Simulation summary

KF (Fm-3m)
functional: rVV10
elastic constant C33: 82.1 GPa
elastic constant C44: 12.6 GPa
elastic constant C66: 12.6 GPa
experimental value: C44 = 12.5 GPa (single crystal, 300 K)